Simulation summary

According to LDA, Mg2RuH6 (space group Fm-3m) (+2% uniaxial strain along [111]) (remark: doubtful) has a directional harmonic mean hole mass ⟨1/mh*⟩⁻¹ of 8.663 m_0.